Simulation summary

C4H6O6Zn (space group P21/c, monoclinic) was studied in r2SCAN+rVV10, where its exfoliation energy equals 39.6 meV Å⁻², its E_exf per atom equals 68 meV per atom, its E_exf (unrelaxed layer) equals 54.3 meV Å⁻², its monolayer ionization potential equals 6.38 eV and its χ (monolayer) equals 3.03 eV.
NaInGe2Cl8 (space group P-1, triclinic) was studied in r2SCAN+rVV10, where its exfoliation energy equals 16.0 meV Å⁻², its E_exf per atom equals 62 meV per atom, its E_exf (unrelaxed layer) equals 19.9 meV Å⁻² and its monolayer ionization potential equals 6.92 eV.
Within r2SCAN+rVV10, Lu2Te5O13 (space group P-1, triclinic) is found to have an exfoliation energy of 49.2 meV Å⁻², an E_exf per atom of 69 meV per atom and a monolayer ionization potential of 5.76 eV.
Sn2VF6 (space group C2/m) was studied in r2SCAN+U+rVV10, where its exfoliation energy equals 23.6 meV Å⁻², its E_exf per atom equals 77 meV per atom and its E_exf (unrelaxed layer) equals 31.5 meV Å⁻².
ZrTe3 (space group Cmcm) was studied in r2SCAN+rVV10, where its exfoliation energy equals 21.6 meV Å⁻², its E_exf per atom equals 63 meV per atom, its exfoliation energy for a more favorable stacking order equals 23.7 meV Å⁻², its monolayer density of states at the Fermi level equals 0.32 per eV per atom and its monolayer work function equals 5.10 eV.
Within r2SCAN+rVV10, GeP (space group P-3m1, trigonal) is found to have an exfoliation energy of 16.9 meV Å⁻², an E_exf per atom of 48 meV per atom, an exfoliation energy for a more favorable stacking order of 18.1 meV Å⁻² and a monolayer ionization potential of 6.02 eV.
Within r2SCAN+rVV10, ordered Ga0.5Al0.5Te0.5S0.5 (space group P3m1, trigonal) is found to have an exfoliation energy of 14.2 meV Å⁻², an E_exf per atom of 45 meV per atom and an exfoliation energy for a more favorable stacking order of 15.3 meV Å⁻².
Within r2SCAN+rVV10, MnPdO6 (space group P1, triclinic) is found to have an exfoliation energy of 22.8 meV Å⁻², an E_exf per atom of 61 meV per atom, a vacuum potential jump across the isolated layer of 0.42 eV and a layer thickness between outermost atomic planes of 2.14 Å.
Lu(SH)S (space group Cmc21) was studied in r2SCAN+rVV10, where its exfoliation energy equals 12.9 meV Å⁻², its E_exf per atom equals 33 meV per atom, its exfoliation energy for a more favorable stacking order equals 18.5 meV Å⁻² and its monolayer ionization potential equals 6.47 eV.
Ce(HPO3)2 (space group P-3m1, trigonal) was studied in r2SCAN+rVV10, where its exfoliation energy equals 16.6 meV Å⁻², its E_exf per atom equals 43 meV per atom, its monolayer ionization potential equals 7.03 eV, its χ (monolayer) equals 5.30 eV and its layer thickness between outermost atomic planes equals 6.21 Å.
ordered Mg0.25Cd0.75Br2 (space group R-3m, rhombohedral) was studied in r2SCAN+rVV10, where its exfoliation energy equals 12.1 meV Å⁻², its E_exf per atom equals 54 meV per atom, its monolayer ionization potential equals 7.59 eV and its χ (monolayer) equals 3.52 eV.
Zn2(TeO3)Br2 (space group Pccn, orthorhombic) was studied in r2SCAN+rVV10, where its exfoliation energy equals 18.5 meV Å⁻², its E_exf per atom equals 46 meV per atom, its monolayer ionization potential equals 7.43 eV and its χ (monolayer) equals 3.62 eV.
SbS2 (space group C2/m) was studied in r2SCAN+rVV10, where its exfoliation energy equals 30.3 meV Å⁻², its E_exf per atom equals 136 meV per atom and its monolayer ionization potential equals 5.02 eV.
BiNi2Se2 (space group P63/mmc, hexagonal) was studied in r2SCAN+rVV10, where its exfoliation energy equals 30.7 meV Å⁻², its E_exf per atom equals 77 meV per atom, its monolayer density of states at the Fermi level equals 0.45 per eV per atom, its monolayer work function equals 5.46 eV and its layer thickness between outermost atomic planes equals 4.90 Å.
Within r2SCAN+rVV10, Ba8Pt3P (space group R-3m, rhombohedral) is found to have an exfoliation energy of 34.6 meV Å⁻², an E_exf per atom of 211 meV per atom, an exfoliation energy for a more favorable stacking order of 34.9 meV Å⁻², a monolayer density of states at the Fermi level of 1.23 per eV per atom and a monolayer work function of 2.60 eV.
Within r2SCAN+rVV10, PdIr3Se8 (space group C2/m) is found to have an exfoliation energy of 47.9 meV Å⁻², an E_exf per atom of 189 meV per atom, an exfoliation energy for a more favorable stacking order of 48.5 meV Å⁻² and a monolayer density of states at the Fermi level of 0.53 per eV per atom.
Within r2SCAN+rVV10, Ta2Te (space group P4/nmm) is found to have an exfoliation energy of 32.8 meV Å⁻², an E_exf per atom of 65 meV per atom, a monolayer density of states at the Fermi level of 0.88 per eV per atom, a monolayer work function of 3.79 eV and a layer thickness between outermost atomic planes of 7.62 Å.
Within r2SCAN+rVV10, Ca2MgBr6 (space group C2/m, monoclinic) is found to have an exfoliation energy of 10.2 meV Å⁻², an E_exf per atom of 49 meV per atom, an exfoliation energy for a more favorable stacking order of 10.5 meV Å⁻² and a monolayer ionization potential of 7.88 eV.
P2S3 (space group P21/c, monoclinic) was studied in r2SCAN+rVV10, where its exfoliation energy equals 15.9 meV Å⁻², its E_exf per atom equals 75 meV per atom, its monolayer ionization potential equals 6.31 eV and its χ (monolayer) equals 3.58 eV.
InSbSe (space group Pm, monoclinic) was studied in r2SCAN+rVV10, where its exfoliation energy equals 15.7 meV Å⁻², its E_exf per atom equals 73 meV per atom, its vacuum potential jump across the isolated layer equals 0.51 eV and its layer thickness between outermost atomic planes equals 4.23 Å.
BiInSn2S5 (space group Cmc21, orthorhombic) was studied in r2SCAN+rVV10, where its exfoliation energy equals 47.5 meV Å⁻², its E_exf per atom equals 134 meV per atom and its E_exf (unrelaxed layer) equals 60.6 meV Å⁻².
AuNbS3 (space group P21/m, monoclinic) was studied in r2SCAN+rVV10, where its exfoliation energy equals 25.7 meV Å⁻², its E_exf per atom equals 63 meV per atom and its exfoliation energy for a more favorable stacking order equals 26.0 meV Å⁻².
RbTlZrS3 (space group P21/m) was studied in r2SCAN+rVV10, where its exfoliation energy equals 25.1 meV Å⁻², its E_exf per atom equals 65 meV per atom and its monolayer ionization potential equals 5.18 eV.
CdICl (space group P21/m) was studied in r2SCAN+rVV10, where its exfoliation energy equals 10.3 meV Å⁻², its E_exf per atom equals 48 meV per atom and its exfoliation energy for a more favorable stacking order equals 12.2 meV Å⁻².